compound	symmetry	method	DOS within ~0.4 eV of E<sub>F</sub> [states/eV per atom]	ω<sub>max</sub>(Γ) of the simulation cell [cm-1]
Au	Cmcm, orthorhombic	DFT (r2SCAN)	0.267	138.2